compound  symmetry  theory  result
GeMnNi<sub>14</sub>  #123  DFT (r2SCAN)  magnetic moment on the manganese atom 3.54 Bohr magnetons
Pt2TiGa  P63/mmc  DFT (r2SCAN)  calculated band gap including spin-orbit coupling 0.00 eV